Y4GeAsTe2 in P2/m, No. 10 | r²SCAN+rVV10 | band centre from the Fermi level (filled shells, Te 5p) -4.01 eV
Y6P3SeS2 in C2/m, No. 12 | r2SCAN meta-GGA | band centre from the Fermi level (filled shells, S 3p) -5.10 eV
In2Sn2Bi in I4/mmm, No. 139 | r²SCAN+rVV10 | band centre from the Fermi level (filled shells, Sn 5p) -3.35 eV | electrons per atom (filled shells, Bi 6s) 1.8 | band centre from the Fermi level (filled shells, Bi 6s) -10.67 eV | electrons per atom (filled shells, Bi 6p) 3.0 | band centre from the Fermi level (filled shells, Bi 6p) -2.79 eV
K2TeCl5 in Cmcm, No. 63 | r²SCAN+rVV10 | band centre from the Fermi level (filled shells, Cl 3p) -3.78 eV
LaAcTh2Sb4 in P2/m, No. 10 | r²SCAN+rVV10 | band centre from the Fermi level (filled shells, Sb 5p) -2.67 eV
Y3Bi2Se in Immm, No. 71 | r²SCAN+rVV10 | band centre from the Fermi level (filled shells, Se 4p) -4.90 eV
La4GeSbS2 in P2/m, No. 10 | r²SCAN+rVV10 | band centre from the Fermi level (filled shells, Ge 4p) -1.21 eV | electrons per atom (filled shells, Sb 5s) 1.4 | band centre from the Fermi level (filled shells, Sb 5s) -9.04 eV | electrons per atom (filled shells, Sb 5p) 3.6 | band centre from the Fermi level (filled shells, Sb 5p) -2.19 eV | electrons per atom (filled shells, S 3p) 4.6
Cu3SnSeS3 in Cm, No. 8 | r2SCAN meta-GGA | band centre from the Fermi level (filled shells, Se 4p) -3.40 eV | electrons per atom (filled shells, S 3p) 4.8 | band centre from the Fermi level (filled shells, S 3p) -3.95 eV
Y2WCrSi2C in Cm, No. 8 | r2SCAN meta-GGA | band centre from the Fermi level (filled shells, Si 3p) -3.24 eV | electrons per atom (filled shells, C 2p) 3.2 | band centre from the Fermi level (filled shells, C 2p) -3.44 eV
Bi2AsSe in P2/c | r²SCAN+rVV10 | band centre from the Fermi level (filled shells, As 4p) -3.06 eV | electrons per atom (filled shells, Se 4p) 4.4 | band centre from the Fermi level (filled shells, Se 4p) -3.60 eV
In3Te in P4/mmm, No. 123 | r²SCAN+rVV10 | band centre from the Fermi level (filled shells, Te 5p) -2.90 eV
CsUTiSe5 in Pmma, No. 51 | r²SCAN+rVV10 | band centre from the Fermi level (filled shells, Ti 3d) -2.75 eV | electrons per atom (filled shells, Se 4p) 4.4 | band centre from the Fermi level (filled shells, Se 4p) -2.71 eV
In3Bi in P4/mmm | r²SCAN+rVV10 | band centre from the Fermi level (filled shells, Bi 6p) -2.73 eV
MgGa2As2 in P2/m | r2SCAN meta-GGA | band centre from the Fermi level (filled shells, As 4p) -3.16 eV
Gd5Ge3C in P6_3/mcm, No. 193 | r2SCAN meta-GGA | band centre from the Fermi level (filled shells, Ge 4p) -1.60 eV | electrons per atom (filled shells, C 2p) 3.2 | band centre from the Fermi level (filled shells, C 2p) -1.56 eV
Bi3Te2S in P-3m1 | r²SCAN+rVV10 | band centre from the Fermi level (filled shells, Te 5p) -2.91 eV | electrons per atom (filled shells, S 3p) 4.7 | band centre from the Fermi level (filled shells, S 3p) -3.41 eV
CsRhUSe3 in Cmcm | r²SCAN+rVV10 | band centre from the Fermi level (filled shells, U 5f) -0.97 eV | electrons per atom (filled shells, Se 4p) 4.4 | band centre from the Fermi level (filled shells, Se 4p) -3.24 eV
Rb3Sn4Br12 in Im-3, No. 204 | r²SCAN+rVV10 | band centre from the Fermi level (filled shells, Br 4p) -2.73 eV
PuTe3 in Cmcm, No. 63 | r²SCAN+rVV10 | band centre from the Fermi level (filled shells, Te 5p) -2.85 eV
Y3P2Te in P6_3/mmc, No. 194 | r²SCAN+rVV10 | band centre from the Fermi level (filled shells, Te 5p) -3.79 eV
La2AuSb in Cmcm, No. 63 | r²SCAN+rVV10 | band centre from the Fermi level (filled shells, Sb 5s) -8.90 eV | electrons per atom (filled shells, Sb 5p) 3.6 | band centre from the Fermi level (filled shells, Sb 5p) -2.11 eV
KPtNpS3 in Cmcm, No. 63 | r2SCAN meta-GGA | band centre from the Fermi level (filled shells, Np 5f) -0.85 eV | electrons per atom (filled shells, S 3p) 4.5 | band centre from the Fermi level (filled shells, S 3p) -3.19 eV
Ba2InBi2 in Cmc2_1, No. 36 | r²SCAN+rVV10 | band centre from the Fermi level (filled shells, Bi 6s) -10.81 eV | electrons per atom (filled shells, Bi 6p) 4.3 | band centre from the Fermi level (filled shells, Bi 6p) -2.16 eV
Bi2CuMnS5 in Cmc2_1, No. 36 | r2SCAN meta-GGA | band centre from the Fermi level (filled shells, Mn 3d) -3.33 eV | electrons per atom (filled shells, S 3p) 4.8 | band centre from the Fermi level (filled shells, S 3p) -3.20 eV
CeSeS in Immm, No. 71 | r2SCAN meta-GGA | band centre from the Fermi level (filled shells, S 3p) -2.72 eV
Cs2Pu3Se6 in C2/m, No. 12 | r²SCAN+rVV10 | band centre from the Fermi level (filled shells, Se 4p) -2.37 eV
LiGdCu2P2 in P-3m1, No. 164 | r2SCAN meta-GGA | band centre from the Fermi level (filled shells, P 3p) -3.94 eV
LiEuSb in Pnma, No. 62 | r²SCAN+rVV10 | band centre from the Fermi level (filled shells, Sb 5p) -2.49 eV
Y6Bi2SbTe3 in C2/m, No. 12 | r²SCAN+rVV10 | band centre from the Fermi level (filled shells, Sb 5s) -10.09 eV | electrons per atom (filled shells, Sb 5p) 3.9 | band centre from the Fermi level (filled shells, Sb 5p) -3.17 eV | electrons per atom (filled shells, Te 5s) 1.6 | band centre from the Fermi level (filled shells, Te 5s) -12.83 eV | electrons per atom (filled shells, Te 5p) 4.6
Cu2AuSiS4 in I-42m, No. 121 | r2SCAN meta-GGA | band centre from the Fermi level (filled shells, S 3p) -4.11 eV
YScTe2 in R-3m, No. 166 | r²SCAN+rVV10 | band centre from the Fermi level (filled shells, Te 5p) -4.69 eV
ordered V2Sn0.5Ge0.5C in P-6m2, No. 187 | r2SCAN meta-GGA | band centre from the Fermi level (filled shells, Ge 4s) -9.05 eV | electrons per atom (filled shells, Ge 4p) 2.9 | band centre from the Fermi level (filled shells, Ge 4p) -3.63 eV | electrons per atom (filled shells, C 2p) 3.3 | band centre from the Fermi level (filled shells, C 2p) -4.59 eV